CsSrBr3 (space group Imma) by HSEsol => calculated band gap Eg 5.5 eV
NaSnN (space group P63mc) by r²SCAN+rVV10 => calculated band gap Eg 1.5 eV